Simulation summary

According to hybrid DFT (HSE06), K3BSb2 [No. 15] (keeping the K3BAs2 lattice) has a computed lowest direct bandgap of 1.931 eV and a hole effective mass m_h* harmonically averaged over directions of 0.575 m0.
At the PET-OMat-S (machine-learned potential) level, intermetallic CoPdAu2In [No. 156] shows an elastic tensor component C44 of 25.15 GPa, a ν (Hill average) of 0.412, a polycrystalline longitudinal sound velocity of 3.314 km s⁻¹, a speed of sound (shear waves, polycrystal) of 1.280 km s⁻¹ and a θ_D from elastic constants of 163.1 K.
At the DFT (PBEsol) level, intermetallic MnAg2 [No. 62] shows a volumetric mass density of 9.480 g cm⁻³, a mean nearest-neighbour (NN) spacing of 2.755 Å, a lattice parameter a of 5.669 Å, a lattice constant b of 3.913 Å, a c lattice constant of 8.550 Å and an Ag-site bond length averaged over the 12 nearest neighbours of 2.823 Å.
At the DFT (PBEsol) level, the yttrium manganese antimonide YMnSb2 [No. 129] shows a lattice parameter a of 4.234 Å, a c lattice constant of 9.995 Å, a volumetric mass density of 7.180 g cm⁻³ and a mean nearest-neighbour (NN) spacing of 2.869 Å.
According to HSE06+D3(BJ), N2Te3O [No. 9] has a computed band gap of 0.0 eV.
At the DFT (r2SCAN) level, ZrIr [Pmma] shows a volumetric mass density of 13.18 g cm⁻³, a mean nearest-neighbour (NN) spacing of 2.809 Å, a lattice parameter a of 4.660 Å, a lattice constant b of 3.062 Å, a c lattice constant of 5.005 Å and a Zr-site bond length averaged over the 12 nearest neighbours of 2.970 Å.
According to vdW-DF-cx, CdHg2S2Se [No. 160] has a min. optical phonon freq. at Γ (imag. as negative) of 12.40 cm^-1.
At the DFT (LDA) level, intermetallic MgNi2Ga [No. 221] (remark: doubtful: it includes the strain energy of another functional's geometry) shows a total energy with respect to the Fm-3m-ordered phase of -3.842 meV atom⁻¹.